Calculated properties

HSEsol run on CsNaF₂ (space group R3̄m), (112̄0) surface, film 3.8 angstroms in thickness finished: calculated smallest valence-to-conduction band gap at the same k-point = 6.314 eV